Computed values

- BaRh$_3$O$_6$ in Cmcm, no. 63: PBEsol, Reuss's bound at 300 K Reuss lower bound on the bulk modulus at room temperature from GGA-PBEsol 94 GPa
- CsUSbO$_6$ in Imma, no. 74: PBEsol, Reuss's bound at 300 K Reuss lower bound on the bulk modulus at room temperature from GGA-PBEsol 86 GPa
- Li$_3$Ru$_6$Zn$_2$P$_6$ in I4/mmm, no. 139: PBEsol, Reuss's bound at 300 K Reuss lower bound on the bulk modulus at room temperature from GGA-PBEsol 127.8 GPa
- LuThPd2 in Amm2: PBEsol, Reuss's bound at 300 K Reuss lower bound on the bulk modulus at room temperature from GGA-PBEsol 102 GPa